Simulation summary

Task: estimate the r²SCAN+rVV10 result for Y4Cu2AuSb8 [I-42m].
Answer: density 7.59 g/cm³, energy above competing phases 33 meV/atom, cohesive energy 4.20 eV/atom and states at Fermi level 0.28 per eV per atom

Task: estimate the r²SCAN+DMFT at 600 K with no U on the anions, paramagnetic, from the conductivity under 0.5 eV result for alpha-titanium monoxide [C2/m].
Answer: plasma energy of the conductivity under 0.5 eV by DMFT 2.55 eV

Task: estimate the r²SCAN+rVV10 result for CuZn3InS5 [C222_1].
Answer: formation energy -0.8 eV/atom

Q: What does r²SCAN0 give for Cs2Hf2O5 [C2/m]?
A: The theoretical least direct gap is 6.52 eV, the density is 6.44 g/cm³ and the energy above competing phases is 48 meV/atom.

Task: estimate the r2SCAN result for La3IrSn [Pnma].
Answer: formation energy -0.9 eV/atom

Q: What does derived from AMSET without the carriers' screening of phonons (r²SCAN's bands fitted to HSE06's, with spin-orbit coupling), and from the phonons' Boltzmann equation (r²SCAN+rVV10) give for Si3As4 [P-43m]?
A: The peak figure of merit with holes at 600 K for the lattice scaled from 300 K is 0.621.

Task: estimate the r²SCAN, of the electrons alone, at long wavelengths result for Mg2GaSbN4 [Pc].
Answer: birefringence 0.064 and refractive index 2.254

Q: What does r²SCAN+U give for Cu2MgV2O8 [P-1]?
A: The net magnetic moment is 0.0 μB/atom.